According to HSE06-D3//r²SCAN+rVV10, WCl5/β-Ga2O3(010) (clean surface) (coverage 0.73 per nm², reacted: split into WCl4 (on Ga and O) and Cl (on Ga), 1 W-Cl bond opened) (remark: not checked against measurements; the surface is metastable, as it has a lower form; other products may be lower) has a ΔE_ads, reactive, from the gas phase (exothermic < 0) of -5.35 eV.

At the r²SCAN with HSE06 band edges level, the Pd_i defect in fluorite calcium difluoride (remark: a lower state may be missing) shows a ZPL (h⁺ capture at q = 0) of 5.13 eV, a d_FC (hole capture, initial charge state 0) of 1.68 eV, an average phonon energy ⟨ħω⟩ for hole trapping at a defect of charge 0 of 49 meV, a lower bound to the Huang-Rhys S factor for hole capture at a centre in charge state 0 of 34.4, a classical hole capture barrier from the configuration coordinate diagram (initial charge 0) of 1.77 eV and a PL band width W(300 K) for hole capture by the 0 state of 0.79 eV.

According to r²SCAN on r²SCAN+rVV10 geometries, 2H-MoSe2 (P63/mmc) substitutionally doped with iodine to 6.7×10²⁰ cm⁻³ (2.08% of the selenium sites) (layered bulk, periodic dopants (q = 0), undoped r2SCAN+rVV10 cell, w/o SOC) (remark: not checked against measurements; the sampled k-points may miss some valleys) has a Fermi energy above the conduction band edge for jellium doping of the pure host to the same electron density of 0.133 eV.

According to r²SCAN-D4/SMD//B3LYP-D4, the Si etch reaction in which HO2⁻(aq) cleaves the Si-Si bond of the model cluster Si(SiH3)F2-SiH3 and retains its own O-O bond (plus 3 explicit H2O, etchant conc. 1 M, proceeding associatively) (remark: this method missed its lab check; the change with temperature is unreliable; another of the molecules may react from a side branch more easily) has a lg(k/s⁻¹) per bond from Eyring theory at 80 °C and c(etchant) = 1 mol/L of 4.6.